DFT results

gas-phase reaction AlF3 + H2S → AlF2(SH) + HF
functional: transition-state theory on ωB97M(2)//PBE0-D3(BJ)
remark: not checked against measurements; the saddle lies below the separated products; the barrier from the reactants' complex may be much higher
log10 of the rate per molecule in s⁻¹ under 100 Pa of the co-reactant (200 °C): 0.3
log10 of the rate per molecule in s⁻¹ under 100 Pa of the co-reactant (300 °C): 1.5
log10 of the rate per molecule in s⁻¹ under 100 Pa of the co-reactant (400 °C): 2.4

gas-phase dissociative ionization e⁻ + tBuOH → CH3C(CH2)(CH3)OH + H⁺ + 2 e⁻, parent molecule: tert-butanol
functional: ωB97M-V//ωB97X-D3(BJ)
thermochemical threshold energy at 0 K: 17.80 eV

Sb occupying Si sites at the coincidence-lattice interface of tetragonal MoSi$_{2}$(110) against Ti-terminated TiN(111), one impurity atom per 0.71 nm², near-coincidence match of 4:9 surface cells, in-plane rotation 0.1°, misfit accommodated by straining TiN 0.9% and 0.6%
functional: RPBE
remark: the same calculation in r2SCAN missed its lab check; an idealized interface, with no sites tried inside the TiN; the conductor would break within itself first
Rice-Wang change in the work of separation per solute atom (negative if embrittling) (solute on the MoSi2 fracture surface): -1.97 eV

H$_{3}$PO$_{4}$-mediated Al–Sb bond scission in the AlSb model cluster Al(OH)$_{2}$(H$_{2}$O)-SbH$_{2}$ in water, extra explicit waters: 3, etchant: 1 M, path: new group binds to the metal first
functional: ωB97M-V/C-PCM//B3LYP-D4
remark: this method missed its lab check; the change with temperature is unreliable; the metal has fewer neighbors than in many solids, so may react far more easily than its film; the metal may hold too few waters; ωB97M-V's barriers on metals are below measured ones
log10 of the Eyring rate per bond in s⁻¹ (80 °C, 1 mol/L of etchant): 6.7
log10 of the Eyring rate per bond in s⁻¹ (160 °C, 1 mol/L of etchant): 7.5